Calculated properties

* amorphous SiO2 with 4.1 OH/nm², inhibitor layer of phenylphosphonic acid (bound by PhPO3H2 + OH* → PC6H6O3* + H2O), A = 1.45 nm² per cell: rev-vdW-DF2//r²SCAN+rVV10 (remark: r2SCAN+rVV10 missed its lab check on layers' densities and losses; one patch of a glass that a learned potential made; the slab has a lower form) saturation coverage θ_sat (filled until no sites remain or further molecules gain over 0.8 eV less than the first) 2.8 molecules per nm²